DFT results

Compound  Symmetry  Theory  Result
NaCd4Bi3  P4/mmm  r2SCAN  crystallographic density Dx 7.262 g/cm^3; nearest-neighbor distance averaged over all atoms 3.094 Å; a-axis lattice constant 4.726 Å; c 11.26 Å; mean Na-site bond distance (CN = 20) 4.210 Å
AuCu2Sn4  C2/m  r2SCAN  crystallographic density Dx 9.032 g/cm^3; nearest-neighbor distance averaged over all atoms 2.742 Å; a-axis lattice constant 12.91 Å; lattice parameter b 4.301 Å; c 5.513 Å; lattice parameter β (conventional cell) 106.4 deg
B5AlN4Sb2  R3  r2SCAN  crystallographic density Dx 4.766 g/cm^3; nearest-neighbor distance averaged over all atoms 1.694 Å; a-axis lattice constant 5.236 Å; c 16.75 Å; mean distance between the Sb site and its first-shell neighbors 2.249 Å
Mg2Hg3SSe4  R3m  HSE06  crystallographic density Dx 6.024 g/cm^3; nearest-neighbor distance averaged over all atoms 2.594 Å; a-axis lattice constant 4.274 Å; c 52.18 Å; mean Hg-site bond distance (CN = 4) 2.634 Å
RuNi5Cu2  P-6m2  PBEsol  crystallographic density Dx 9.709 g/cm^3; nearest-neighbor distance averaged over all atoms 2.465 Å; a-axis lattice constant 2.510 Å; c 16.35 Å; mean Ni-site bond distance (CN = 12) 2.482 Å
CaHfNb2O8  I-4m2  HSE06  crystallographic density Dx 5.412 g/cm^3; nearest-neighbor distance averaged over all atoms 1.896 Å; a-axis lattice constant 7.110 Å; c 6.462 Å; mean Hf-site bond distance (CN = 8) 2.238 Å
CrAg5  C2/m  r2SCAN  crystallographic density Dx 9.524 g/cm^3; nearest-neighbor distance averaged over all atoms 2.875 Å; a-axis lattice constant 5.036 Å; lattice parameter b 8.641 Å; c 5.030 Å; lattice parameter β (conventional cell) 109.6 deg
Nb2Sn3S3Se7  P3m1  r²SCAN+rVV10  crystallographic density Dx 5.555 g/cm^3; nearest-neighbor distance averaged over all atoms 2.625 Å; a-axis lattice constant 3.664 Å; c 30.61 Å; mean Nb-site bond distance (CN = 6) 2.587 Å